compound & system & theory & remark & E$_{a}$,rev (from adsorbed products) [eV] & maximum uphill energy along the full pathway through desorption, from any state to any later one [eV] \\
\hline
α-cristobalite SiO$_{2}$(101) with 4.9 single Si-OH groups per nm² & reaction O-WCl4* + N2H4 → O-WCl3(NHNH2)* + HCl (co-reactant's ligand exchange; following O-H* + WCl5 → O-WCl4* + HCl; the grafted W is bonded to one O and one OH of the surface), surface cell area 1.63 nm² & r2SCAN+rVV10 & this method missed its lab check on barriers; other bonds change too; the saddle may be that of another motion & 0.27 & 1.83 \\